Calculated properties

Y,Cl-codoped polar orthorhombic ZrO2 (Pca2₁) with Y on 3.12% of cation sites and Cl on 1.56% of anion sites, zero stress, single Zr31YO63Cl SQS, homogeneous polarization switching via Pbcm, O ions crossing the cation planes by r2SCAN+rVV10 (remark: this method missed its lab check; real films switch at far lower fields) => intrinsic coercive field from the path's steepest slope (forward) 13.3 MV/cm, intrinsic coercive field from the path's steepest slope (backward) 12.8 MV/cm
wurtzite Al0.67Sc0.33N alloyed with Ca and Ti at 8.33% and 8.33% of the cation sites, respectively, zero stress, single Al24Sc16Ti4Ca4N48 SQS, homogeneous polarization switching via the nonpolar h-BN-like phase by r²SCAN (remark: the same calculation in r2SCAN+rVV10 missed its lab check; real films switch at far lower fields) => intrinsic coercive field from the path's steepest slope (forward) 9.5 MV/cm, intrinsic coercive field from the path's steepest slope (backward) 7.8 MV/cm
Pca2₁ Hf0.25Zr0.75O2 with 6.25% Al on cation sites, compensated by vacancies on 1.56% of O sites, zero stress, single Zr23Hf7Al2O63 SQS cell, homogeneous polarization switching with polar and spacer layers interchanged by r2SCAN+rVV10 (remark: this method missed its lab check; real films switch at far lower fields) => intrinsic coercive field from the path's steepest slope (forward) 6.5 MV/cm, intrinsic coercive field from the path's steepest slope (backward) 3.6 MV/cm
wurtzite Al0.67Sc0.33N in which Ti replaces 8.33% of the cations and C replaces 8.33% of the anions, zero stress, single Al28Sc16Ti4C4N44 SQS, homogeneous polarization switching via the nonpolar h-BN-like phase by GGA-PBEsol (remark: the same calculation in r2SCAN+rVV10 missed its lab check; real films switch at far lower fields) => intrinsic coercive field from the path's steepest slope (forward) 6.1 MV/cm, intrinsic coercive field from the path's steepest slope (backward) 3.1 MV/cm